YRhPt [Imma], neutral Rh-on-Pt antisite, 36-atom cell by r2SCAN+SOC => electronic density of states near the Fermi level (within about 0.4 eV) 0.698 states/eV per atom
tetragonal ordered W$_{0.625}$Mo$_{0.375}$ [No. 123], (110) face, slab thickness = 4.4 Å by DFT-HSE06 => calculated E$_g$ 0.0 eV
tetragonal TiCuSb [No. 139], (100) face, slab thickness = 11.6 Å by SG4 => workfunction 4.3 eV
monoclinic Sc$_2$I$_3$ [No. 12], neutral Sc vacancy defect (4-fold site), 30 atoms/cell by rVV10 => net magnetic moment of the simulation cell (spin only) 3 μB, maximum local spin moment 0.349 μB
triclinic TiMo$_6$CrN$_8$ [No. 2] by DFT-HSE06 => electronic density of states near the Fermi level (within about 0.4 eV) 0.291 states/eV per atom
pyrochlore Gd$_2$Ti$_2$O$_7$, P substituting for O (next to 4 Gd), 1/28 substitution by mBEEF => calculated largest spacing between adjacent energy levels near the Fermi level 1.233 eV, calculated E$_{gap}$ (HOMO-LUMO) 0.844 eV; vs measured: undoped Gd2Ti2O7 (cubic pyrochlore, Fd-3m): band gap = 3.5 eV
tetragonal La$_5$AgSn$_2$ [No. 139], neutral antisite La on the Sn sublattice, 32 atoms/cell by DFT-r2SCAN => electronic density of states near the Fermi level (within about 0.4 eV) 1.073 states/eV per atom
Ca3GeN3 [R-3], neutral N vacancy, 28-atom cell by DFT (LDA) (remark: doubtful) => net magnetic moment of the simulation cell (spin only) 0.002 μB, maximum local spin moment 0.000 μB
orthorhombic Ta$_3$Nb$_4$N$_7$ [No. 38] by optB88-vdW => electronic density of states near the Fermi level (within about 0.4 eV) 0.122 states/eV per atom
orthorhombic CuFe$_2$S$_3$ [No. 62], neutral Cu vacancy defect, 24 atoms/cell by DFT-PBEsol => electronic density of states near the Fermi level (within about 0.4 eV) 0.731 states/eV per atom, net magnetic moment of the simulation cell (spin only) 0.054 μB
monoclinic LaY$_4$GaSe$_4$ [No. 8] by DFT-PBEsol => average distance d$_{avg}$ from La to the 6 nearest atoms 2.950 angstrom, average distance d$_{avg}$ from Y to the 6 nearest atoms 2.889 angstrom
Sc2Se3 [Fddd], (010) surface, 5.4 Å film by DFT-HSE06 => calculated E$_g$ (direct) 2.309 eV; vs measured: bulk Sc2Se3 (Fddd): band gap = 2.13 eV
orthorhombic VRuCoNi [No. 47] by DFT (LDA) (remark: doubtful: it includes the strain energy of another functional's geometry) => enthalpy of formation -0.2 eV/atom
rhombohedral ordered In$_{0.75}$Ga$_{0.25}$N [No. 166], (11-20) face, slab thickness = 6.4 Å by HSE12s (remark: doubtful) => workfunction 5.0 eV
RhCo2Ni [P3m1] by DFT-HSE06 => electronic density of states near the Fermi level (within about 0.2 eV) 0.384 states/eV per atom, spin polarization ratio near the Fermi energy -31.59 %, maximum local spin moment 2.163 μB
tetragonal MgSc$_2$Ni [No. 123] by DFT-r2SCAN => electronic density of states near the Fermi level (within about 0.4 eV) 0.715 states/eV per atom
Ti3Cu2Ga [P4/mmm], (110) surface, 7.9 Å film by DFT-HSE06 => calculated E$_g$ 0.0 eV
Rh2O3(II)-type Al$_2$O$_3$, Zr substituting for Al, 1/16 substitution by DD-r2SCANH => calculated largest spacing between adjacent energy levels near the Fermi level 5.405 eV, calculated E$_{gap}$ (HOMO-LUMO) 3.540 eV, net magnetic moment of the simulation cell (spin only) 1 μB; vs measured: undoped Al2O3 (phase not stated): band gap = 8.8 eV
tetragonal Y$_4$ScS$_4$ [No. 87], (110) face, slab thickness = 11.9 Å by HISS => workfunction 2.6 eV
tetragonal CdHg$_2$S$_3$ [No. 119], (100) face, slab thickness = 4.1 Å by HISS+SOC => calculated E$_g$ (direct) 2.679 eV
rhombohedral ordered Si$_{3.5}$Ge$_{1.5}$C$_2$ [No. 146] by PET-OMat-S (machine-learned potential) => enthalpy of formation 0.1 eV/atom
rhombohedral Ti$_5$C$_3$Si$_2$ [No. 166], W substituting for Ti (site 1 of 3), 1/20 substitution by PET-OMAD-S (machine-learned potential) => substitution energy E$_{sub}$ 1.0 eV
monoclinic Pd$_2$NiAg$_3$Sn$_2$ [No. 6] by DFT-PBEsol => electronic density of states near the Fermi level (within about 0.4 eV) 0.477 states/eV per atom
α-Sn, substitutional Nb, doped with 6.25% niobium by DFT-PBEsol => electronic density of states near the Fermi level (within about 0.4 eV) 0.423 states/eV per atom